triclinic NbP2S6 in #1, at T = 600 K by r2SCAN+rVV10 => phonon frequency below which 50% of the heat is carried 44 cm^-1, phonon frequency below which 90% of the heat is carried 86 cm^-1